C4H7BrINS2 in Cc, at 3 GPa by HSE06+D3(BJ) => calculated smallest direct gap 3.439 eV
Hf3Sc3CoSb2 in P-62m by HSE06 => formation energy -0.56 eV/atom
PbSn2CdTe4 in Pmm2 by PET-OMAD-S (machine-learned potential) => volume 30.6 Å³/atom
ZnIn4P4S in R3m by SevenNet-0 (machine-learned potential) => formation energy -0.30 eV/atom
SrGe2P2 in R-3m by HSE06 (remark: doubtful: it includes the strain energy of another functional's geometry) => formation energy -0.41 eV/atom
Pt2Ni3B2 in C2/m, under 1.5 GPa pressure by r2SCAN => volume 10.4 Å³/atom
hcp hafnium metal in P63/mmc by optB88-vdW => density of states within about 0.2 eV of the Fermi level 0.817 states/eV per atom
Mg2PbH6 in P-31m by HSE06 => elastic constant C33 54.17 GPa, elastic constant C44 30.09 GPa, Poisson's ratio (Hill average) 0.277, longitudinal speed of sound in a polycrystal 4.334 km/s, transverse speed of sound in a polycrystal 2.407 km/s, elastic Debye temperature 342.6 K